DFT-r2SCAN predicts that SrSiF (R-3m) has a bulk modulus of 65 GPa.

MACE-MPA-0 (machine-learned potential) gives Pb2BiNbO6 (C2/m) a bulk modulus of 116 GPa.

DFT-r2SCAN gives Pt5CuP (P4/mmm) a bulk modulus of 236 GPa.

PET-OMAD-S (machine-learned potential) gives CaInBr3 (R3m) a bulk modulus of 17 GPa.

PET-OMat-S (machine-learned potential) gives Ti4RuAlC2 (P-6m2) a bulk modulus of 161 GPa.

MACE-MPA-0 (machine-learned potential) gives intermetallic Ti6Co5Cu (Immm) a bulk modulus of 156 GPa.

CHGNet 0.3.0 (machine-learned potential) predicts that the iron ruthenium oxide FeRuO4 (Imm2) has a bulk modulus of 125 GPa.

DFT-r2SCAN predicts that intermetallic NiCo3Al4 (P4/mmm) has a bulk modulus of 193 GPa.